Computed values

crystal  symmetry  method  remark  E_f [eV per atom]
Ru7Rh5  P-6m2  PET-OMat-S (machine-learned potential)  -  0.00
CrNaSe2  R3m  r²SCAN  -  -1.09
HgPb2Se3SnTe  Pm  r2SCAN-L  doubtful: it includes the strain energy of another functional's geometry  -0.41
Mg4Te3S  Amm2  r²SCAN  -  -1.14